Computed values

PET-OMat-S (machine-learned potential) predicts that rhombohedral ordered AlP0.5Sb0.5 in R3m, no. 160 has a shear modulus (Hill average) of 31.36 GPa, a Young's modulus (Hill average) of 80.01 GPa, an elastic constant C11 of 104.7 GPa, an elastic constant C12 of 35.65 GPa, an elastic constant C13 of 33.26 GPa and an elastic constant C33 of 122.8 GPa.
GFN1-xTB (tight binding) gives In7P6As in Cm a shear modulus (Hill average) of 23.08 GPa, a Young's modulus (Hill average) of 61.96 GPa, a Poisson's ratio (Hill average) of 0.343, a Vickers hardness (empirical estimate) of 3.484 GPa, a longitudinal speed of sound in a polycrystal of 4.522 km/s and a transverse speed of sound in a polycrystal of 2.213 km/s.
PET-OMat-S (machine-learned potential) predicts that cubic ScN has a shear modulus (Hill average) of 151.8 GPa, a Young's modulus (Hill average) of 361.8 GPa, an elastic constant C11 of 377.6 GPa, an elastic constant C12 of 104.8 GPa, an elastic constant C44 of 163.0 GPa and a Poisson's ratio (Hill average) of 0.192.
GGA-PBE gives cubic ordered GaAs0.75P0.25 in P-43m, no. 215 a shear modulus (Hill average) of 41.94 GPa, a Young's modulus (Hill average) of 103.9 GPa, an elastic constant C11 of 106.0 GPa, an elastic constant C12 of 46.54 GPa and an elastic constant C44 of 52.83 GPa.
GGA-PBE gives cubic LiLaSn2O6 in Fm-3m, no. 225 a shear modulus (Hill average) of 80.10 GPa, a Young's modulus (Hill average) of 204.7 GPa, an elastic constant C11 of 293.9 GPa, an elastic constant C12 of 82.91 GPa and an elastic constant C44 of 66.55 GPa.
MACE-MPA-0 (machine-learned potential) predicts that cubic La2ScAlO6 in Fm-3m, no. 225 has a shear modulus (Hill average) of 90.94 GPa, a Young's modulus (Hill average) of 233.2 GPa, an elastic constant C11 of 327.5 GPa, an elastic constant C12 of 104.3 GPa, an elastic constant C44 of 79.30 GPa and a Poisson's ratio (Hill average) of 0.282.
PBE+D3 predicts that Ga3As2Sb in I-4m2 has a shear modulus (Hill average) of 35.78 GPa, a Young's modulus (Hill average) of 88.98 GPa, an elastic constant C11 of 110.8 GPa, an elastic constant C12 of 21.05 GPa, an elastic constant C13 of 41.31 GPa and an elastic constant C33 of 91.32 GPa.
MACE-MPA-0 (machine-learned potential) gives cubic TiPtZn2 in Fm-3m, no. 225 a shear modulus (Hill average) of 41.15 GPa, a Young's modulus (Hill average) of 112.5 GPa, an elastic constant C11 of 149.0 GPa, an elastic constant C12 of 136.1 GPa, an elastic constant C44 of 108.1 GPa and a Poisson's ratio (Hill average) of 0.366.
MEAM (force field) gives orthorhombic MnFe2Co2Ni7 in Pmmm, no. 47 a shear modulus (Hill average) of 85.25 GPa, a Young's modulus (Hill average) of 222.2 GPa, a Poisson's ratio (Hill average) of 0.303, a longitudinal speed of sound in a polycrystal of 5.941 km/s, a transverse speed of sound in a polycrystal of 3.158 km/s and an elastic Debye temperature of 468.8 K.
PET-OMAD-S (machine-learned potential) predicts that Ta2Nb3P5 in R-3m has a shear modulus (Hill average) of 67.59 GPa, a Young's modulus (Hill average) of 179.6 GPa, an elastic constant C11 of 247.0 GPa, an elastic constant C12 of 131.2 GPa, an elastic constant C13 of 143.2 GPa and an elastic constant C33 of 241.8 GPa.
SevenNet-0 (machine-learned potential) predicts that rhombohedral Zr3Mn3Bi2 in R32, no. 155 has a shear modulus (Hill average) of 33.33 GPa, a Young's modulus (Hill average) of 88.51 GPa, an elastic constant C11 of 133.3 GPa, an elastic constant C12 of 75.99 GPa, an elastic constant C13 of 49.41 GPa and an elastic constant C33 of 153.7 GPa.
rigid-ion Morse (force field) predicts that LiNbO3-type MgTiO3 has a shear modulus (Hill average) of 103.7 GPa, a Young's modulus (Hill average) of 264.2 GPa, an elastic constant C11 of 344.7 GPa, an elastic constant C12 of 127.0 GPa, an elastic constant C13 of 119.3 GPa and an elastic constant C33 of 333.1 GPa.
PET-OMAD-S (machine-learned potential) gives cubic ordered Na0.75Li0.25Br in P-43m, no. 215 a shear modulus (Hill average) of 1.61 GPa, a Young's modulus (Hill average) of 4.67 GPa, an elastic constant C11 of 15.98 GPa, an elastic constant C12 of 14.15 GPa and an elastic constant C44 of 2.36 GPa.
GGA-PBEsol predicts that CdHgTe2 in P3m1 (remark: doubtful) has a shear modulus (Hill average) of 12.40 GPa, a Young's modulus (Hill average) of 33.83 GPa, an elastic constant C11 of 58.90 GPa, an elastic constant C12 of 36.99 GPa, an elastic constant C13 of 27.48 GPa and an elastic constant C33 of 71.11 GPa.
PET-OMat-S (machine-learned potential) predicts that trigonal IrCo2Ag in P3m1, no. 156 has a shear modulus (Hill average) of 70.52 GPa, a Young's modulus (Hill average) of 186.7 GPa, an elastic constant C11 of 328.4 GPa, an elastic constant C12 of 144.0 GPa, an elastic constant C13 of 98.06 GPa and an elastic constant C33 of 272.0 GPa.
MACE-MPA-0 (machine-learned potential) gives IrCu5Al6 in Pmmm a shear modulus (Hill average) of 35.12 GPa, a Young's modulus (Hill average) of 97.08 GPa, a Poisson's ratio (Hill average) of 0.382, a longitudinal speed of sound in a polycrystal of 5.128 km/s, a transverse speed of sound in a polycrystal of 2.238 km/s and an elastic Debye temperature of 317.9 K.
SevenNet-l3i5 (machine-learned potential) gives NdFeCoGe2 in I-4m2 a shear modulus (Hill average) of 48.67 GPa, a Young's modulus (Hill average) of 128.2 GPa, an elastic constant C11 of 191.6 GPa, an elastic constant C12 of 67.78 GPa, an elastic constant C13 of 95.00 GPa and an elastic constant C33 of 150.6 GPa.
PET-OMat-S (machine-learned potential) gives HfWN2 in P-3m1 a shear modulus (Hill average) of 181.3 GPa, a Young's modulus (Hill average) of 454.9 GPa, an elastic constant C11 of 479.4 GPa, an elastic constant C12 of 166.1 GPa, an elastic constant C13 of 222.5 GPa and an elastic constant C33 of 653.5 GPa.
r²SCAN predicts that trigonal TiCuAl in P3m1, no. 156 has a shear modulus (Hill average) of 52.40 GPa, a Young's modulus (Hill average) of 136.5 GPa, an elastic constant C11 of 188.4 GPa, an elastic constant C12 of 65.96 GPa, an elastic constant C13 of 71.40 GPa and an elastic constant C33 of 251.4 GPa.
PET-OMAD-S (machine-learned potential) predicts that LiPtInGa in F-43m has a shear modulus (Hill average) of 18.48 GPa, a Young's modulus (Hill average) of 52.31 GPa, an elastic constant C11 of 108.3 GPa, an elastic constant C12 of 99.60 GPa, an elastic constant C44 of 42.89 GPa and a Poisson's ratio (Hill average) of 0.415.
SevenNet-l3i5 (machine-learned potential) gives trigonal Au2CoIn in P3m1, no. 156 a shear modulus (Hill average) of 11.71 GPa, a Young's modulus (Hill average) of 34.09 GPa, an elastic constant C11 of 131.9 GPa, an elastic constant C12 of 111.4 GPa, an elastic constant C13 of 125.8 GPa and an elastic constant C33 of 191.4 GPa.
MACE-MPA-0 (machine-learned potential) predicts that monoclinic TiPd2NiSi4 in Pm, no. 6 has a shear modulus (Hill average) of 47.71 GPa and a Young's modulus (Hill average) of 127.7 GPa.
SevenNet-l3i5 (machine-learned potential) predicts that orthorhombic Ca2ZnGe in Fmmm, no. 69 has a shear modulus (Hill average) of 18.46 GPa, a Young's modulus (Hill average) of 47.83 GPa and a highest zone-centre vibration of the computed cell of 194.5 cm⁻¹.
SevenNet-0 (machine-learned potential) gives orthorhombic Sr2SnZrO6 in Pmm2, no. 25 a shear modulus (Hill average) of 67.89 GPa and a Young's modulus (Hill average) of 174.7 GPa.